First-principles data

## B1 gallium antimonide
r²SCAN+SOC results
DOS within ~0.2 eV of EF: 0.480 states/eV per atom
average Fermi velocity: 11.79 10⁵ m/s

## InSn4AuSb4 (space group P2), at 3 gigapascals
MGGAC results
DOS within ~0.2 eV of EF: 0.447 states/eV per atom

## NiMoNb2Ti2 (space group P4mm), under biaxial strain of +3% in the (110) plane
HISS results
DOS within ~0.2 eV of EF: 0.750 states/eV per atom

## VPtSe2Te2 (space group P-3m1)
LDA (VWN) results
DOS within ~0.2 eV of EF: 0.574 states/eV per atom
DOS spin polarization near EF: 36.72 %
largest single-site spin moment (m_max): 1.044 μ_B

## PtYP (space group P-6m2)
vdW-DF3-opt1 results
DOS within ~0.2 eV of EF: 0.389 states/eV per atom
average Fermi velocity: 5.200 10⁵ m/s

## niobium monosulfide (NbS) (space group P-6m2), under biaxial strain of +2.25% in the (0001) plane
optB88-vdW results
DOS within ~0.2 eV of EF: 0.695 states/eV per atom
average Fermi velocity: 5.074 10⁵ m/s
energy relative to the unstrained structure: 14.64 meV/atom
average in-plane normal stress (+ tensile, − compressive): 6.113 GPa

## Sc4CGa2 (space group I4/mmm)
AM05 results
DOS within ~0.2 eV of EF: 0.434 states/eV per atom

## α-NiS (space group P63/mmc), -2.25% biaxial strain in the (0001) plane, other dimensions held
DFT (PBEsol) results
DOS within ~0.2 eV of EF: 0.594 states/eV per atom
energy relative to the unstrained structure: 15.95 meV/atom
average in-plane normal stress (+ tensile, − compressive): -9.131 GPa

## Mn2TmGe2 (space group I4/mmm), under biaxial strain of -3% in the (110) plane
DFT (PBEsol) results
remark: doubtful
DOS within ~0.2 eV of EF: 2.325 states/eV per atom

## MnIr5V2 (space group Amm2)
vdW-DF-cx results
DOS within ~0.2 eV of EF: 0.660 states/eV per atom
DOS spin polarization near EF: -26.59 %
largest single-site spin moment (m_max): 2.166 μ_B

## Sn3S (space group Pmm2)
MVS results
remark: doubtful: the k-mesh, or the interpolation on it, may be too coarse
DOS within ~0.2 eV of EF: 0.302 states/eV per atom
average Fermi velocity: 8.090 10⁵ m/s

## Mn4GaC2As (space group P-6m2), at 4.5 GPa
SCAN results
DOS within ~0.2 eV of EF: 0.387 states/eV per atom
DOS spin polarization near EF: -34.37 %
largest single-site spin moment (m_max): 2.347 μ_B